Calculated properties

According to AMSET without the carriers' screening of phonons (r2SCAN's bands fitted to HSE06's, with spin-orbit coupling), calcium thiogallate in Cccm has an AMSET electron drift mobility at T = 600 K of 11 cm² V⁻¹ s⁻¹, an n-type PF_max at 600 K calculated with AMSET of 5.5 μW/(cm K²), a thermoelectric power from AMSET for 10¹⁹ electrons/cm³ at 600 K of -387 μV K⁻¹, a maximum n-type thermoelectric figure of merit at 600 K for an assumed κL of 0.29, an AMSET-calculated n-type mobility at 600 K along the axis with the second-highest mobility of 7 cm² V⁻¹ s⁻¹ and an electron POP scattering rate at 600 K (undoped crystal) of 270.0 per ps. According to AMSET without the carriers' screening of phonons (r2SCAN's bands fitted to HSE06's, with spin-orbit coupling), ullmannite-type BiIrSe has an AMSET electron drift mobility at T = 600 K of 80 cm² V⁻¹ s⁻¹, a thermoelectric power from AMSET for 10¹⁹ electrons/cm³ at 600 K of -426 μV K⁻¹, an AMSET-calculated n-type mobility at 600 K along the axis with the second-highest mobility of 80 cm² V⁻¹ s⁻¹, an electron POP scattering rate at 600 K (undoped crystal) of 31.1 per ps, a polar optical phonon (POP) fraction of intrinsic electron scattering at 600 K of 88 % and an electrical conductivity σ calculated with AMSET for 10¹⁹ cm⁻³ electron doping at 600 K of 108 S/cm. At the AMSET without the carriers' screening of phonons (r2SCAN's bands fitted to HSE06's, with spin-orbit coupling) level, CuGaSiSe₄ in I-4 shows an AMSET electron drift mobility at T = 600 K of 105 cm² V⁻¹ s⁻¹, an n-type PF_max at 600 K calculated with AMSET of 8.2 μW/(cm K²), a thermoelectric power from AMSET for 10¹⁹ electrons/cm³ at 600 K of -229 μV K⁻¹, a maximum n-type thermoelectric figure of merit at 600 K for an assumed κL of 0.33, an AMSET-calculated n-type mobility at 600 K along the axis with the second-highest mobility of 127 cm² V⁻¹ s⁻¹ and an electron POP scattering rate at 600 K (undoped crystal) of 57.7 per ps. According to AMSET, without screening, in r2SCAN with spin-orbit coupling, Ag2MgSiTe4 in I-4 (temperature: 600, carriers: electrons, doping: 19) has an AMSET electron drift mobility at T = 600 K of 64 cm² V⁻¹ s⁻¹ and a thermoelectric power from AMSET for 10¹⁹ electrons/cm³ at 600 K of -300 μV K⁻¹. According to AMSET without the carriers' screening of phonons (r2SCAN's bands fitted to HSE06's, with spin-orbit coupling), HgZn₃Te₄ in Pmn2₁ has an AMSET electron drift mobility at T = 600 K of 275 cm² V⁻¹ s⁻¹, a thermoelectric power from AMSET for 10¹⁹ electrons/cm³ at 600 K of -126 μV K⁻¹, an AMSET-calculated n-type mobility at 600 K along the axis with the second-highest mobility of 258 cm² V⁻¹ s⁻¹, an electron POP scattering rate at 600 K (undoped crystal) of 51.0 per ps, a polar optical phonon (POP) fraction of intrinsic electron scattering at 600 K of 95 % and a ratio of the maximum n-type power factor along the best axis to the worst-axis power factor at the same carrier concentration (AMSET, 600 K) of 1.4. According to AMSET without the carriers' screening of phonons (r2SCAN's bands fitted to HSE06's, with spin-orbit coupling), CsBiMo2O8 in P2/c (temperature: 600, bands: hse06, carriers: electrons, doping: 19) has an AMSET electron drift mobility at T = 600 K of 0.0 cm² V⁻¹ s⁻¹, an AMSET-calculated n-type mobility at 600 K along the axis with the second-highest mobility of 0.0 cm² V⁻¹ s⁻¹, a polar optical phonon (POP) fraction of intrinsic electron scattering at 600 K of 99 %, an electron POP scattering rate at 600 K (undoped crystal) of 1358.1 per ps, an electron mobility at n = 10¹⁹ cm⁻³ and 600 K (AMSET) of 0.0 cm² V⁻¹ s⁻¹ and an electrical conductivity σ calculated with AMSET for 10¹⁹ cm⁻³ electron doping at 600 K of 1 S/cm. At the AMSET without the carriers' screening of phonons (r2SCAN's bands fitted to HSE06's, with spin-orbit coupling) level, Bi2AsS2 in C2/m shows an AMSET electron drift mobility at T = 600 K of 42 cm² V⁻¹ s⁻¹, an n-type PF_max at 600 K calculated with AMSET of 11.1 μW/(cm K²), a thermoelectric power from AMSET for 10¹⁹ electrons/cm³ at 600 K of -148 μV K⁻¹, a maximum n-type thermoelectric figure of merit at 600 K for an assumed κL of 0.39, an AMSET-calculated n-type mobility at 600 K along the axis with the second-highest mobility of 26 cm² V⁻¹ s⁻¹ and an electron POP scattering rate at 600 K (undoped crystal) of 105.8 per ps. At the AMSET without the carriers' screening of phonons (r2SCAN's bands fitted to HSE06's, with spin-orbit coupling) level, chalcopyrite LiInTe2 in I-42d shows an AMSET electron drift mobility at T = 600 K of 35 cm² V⁻¹ s⁻¹, a thermoelectric power from AMSET for 10¹⁹ electrons/cm³ at 600 K of -266 μV K⁻¹, an AMSET-calculated n-type mobility at 600 K along the axis with the second-highest mobility of 38 cm² V⁻¹ s⁻¹, an electron POP scattering rate at 600 K (undoped crystal) of 122.1 per ps, a polar optical phonon (POP) fraction of intrinsic electron scattering at 600 K of 94 % and an electrical conductivity σ calculated with AMSET for 10¹⁹ cm⁻³ electron doping at 600 K of 43 S/cm.